Simulation summary

Within r2SCAN shifted to the HSE06 gap, K3In3RhO8 (space group R-3m) is found to have an ordinary refractive index at 589 nm of 2.12 and a refractive index at 589 nm for light polarized along c of 1.88.
K3Bi2(PO4)3 (space group C2/c, No. 15) was studied in r2SCAN shifted to the HSE06 gap, where its refractive index for 589 nm light polarised at an angle of 44° to the a-axis equals 1.81, its refractive index n for 589 nm light polarised at 19° to the c axis equals 1.83 and its n (E ∥ b, λ = 589 nm) equals 1.83.
Ba2NiFe10Sn2O22 (space group P-3m1, No. 164) was studied in r2SCAN+U shifted to the HSE06 gap, where its ordinary refractive index at 589 nm equals 2.26 and its refractive index at 589 nm for light polarized along c equals 2.18.
Within r2SCAN shifted to the HSE06 gap, SrCaCu2H6 (space group C2/c, No. 15) is found to have a n (E ∥ b, λ = 589 nm) of 2.35, a refractive index for 589 nm light polarised at an angle of 5° to the a-axis of 2.40 and a principal refractive index at 589 nm (axis nearly normal to the ab plane) of 2.67.
NaSn3SbTe5 (space group R3m, No. 160) was studied in r2SCAN+rVV10 shifted to the HSE06 gap, where its ordinary refractive index at 589 nm equals 5.09 and its refractive index at 589 nm for light polarized along c equals 6.09.
Within r2SCAN+rVV10 shifted to the HSE06 gap, C32H22F2N6NiS4 (space group P-1, No. 2) is found to have a refractive index for 589 nm light polarised at an angle of 13° to the a-axis of 1.76, a refractive index at 589 nm in a direction 49° from the b axis of 1.97 and a refractive index n for 589 nm light polarised at 36° to the c axis of 2.21.
Mn2As2O7 (space group C2/m) was studied in r2SCAN+U shifted to the HSE06 gap, where its refractive index n for 589 nm light polarised at 37° to the c axis equals 1.82, its n (E ∥ b, λ = 589 nm) equals 1.84 and its refractive index for 589 nm light polarised at an angle of 50° to the a-axis equals 1.84.
Within r2SCAN+U shifted to the HSE06 gap, Li4TiF7 (space group Imm2, No. 44) is found to have a real part of the refractive index for E ∥ a at 589 nm of 1.39, a n (E ∥ b, λ = 589 nm) of 1.39 and a refractive index at 589 nm for light polarized along c of 1.38.
NaInPu2Cl8 (space group P2/m, No. 10) was studied in r2SCAN+rVV10 shifted to the HSE06 gap, where its refractive index for 589 nm light polarised at an angle of 38° to the a-axis equals 1.81, its n (E ∥ b, λ = 589 nm) equals 1.86 and its refractive index n for 589 nm light polarised at 42° to the c axis equals 1.87.
C14H13IN2O5 (space group Cc) was studied in r2SCAN+rVV10 shifted to the HSE06 gap, where its refractive index n for 589 nm light polarised at 7° to the c axis equals 1.69, its n (E ∥ b, λ = 589 nm) equals 1.87 and its RI at 589 nm (almost normal to the bc plane) equals 1.90.
Tl2Cr3O12 (space group Pbcn, No. 60) was studied in r2SCAN shifted to the HSE06 gap, where its real part of the refractive index for E ∥ a at 589 nm equals 2.29, its n (E ∥ b, λ = 589 nm) equals 2.29 and its refractive index at 589 nm for light polarized along c equals 2.31.
Within r2SCAN shifted to the HSE06 gap, CaMg3GeN4 (space group Cm, No. 8) is found to have a refractive index for 589 nm light polarised at an angle of 13° to the a-axis of 2.25, a refractive index n for 589 nm light polarised at 55° to the c axis of 2.29 and a n (E ∥ b, λ = 589 nm) of 2.30.
Within r2SCAN+U+rVV10 shifted to the HSE06 gap, Tl2MnCl4 (space group P21/m, No. 11) is found to have a n (E ∥ b, λ = 589 nm) of 1.96, a RI at 589 nm (almost normal to the bc plane) of 1.99 and a refractive index n for 589 nm light polarised at 4° to the c axis of 2.04.
Ba2PmMoO6 (space group C2/m, No. 12) was studied in r2SCAN+U shifted to the HSE06 gap, where its refractive index at 589 nm for light polarized along c equals 2.26, its n (E ∥ b, λ = 589 nm) equals 2.27 and its refractive index n at 589 nm for polarisation normal to (100) equals 2.31.
Na2SrPbCl6 (space group R3, No. 146) was studied in r2SCAN shifted to the HSE06 gap + spin-orbit coupling, where its ordinary refractive index at 589 nm equals 1.81 and its refractive index at 589 nm for light polarized along c equals 1.79.
Within r2SCAN+rVV10 shifted to the HSE06 gap, magnesium selenide (space group R3m, No. 160) is found to have an ordinary refractive index at 589 nm of 2.16 and a refractive index at 589 nm for light polarized along c of 2.18. Experimentally, MgSe (phase not stated) has a refractive index of 2.42 (at 589 nm). Experimentally, MgSe (rock salt, Fm-3m) has a refractive index of 2.44 (at 589 nm).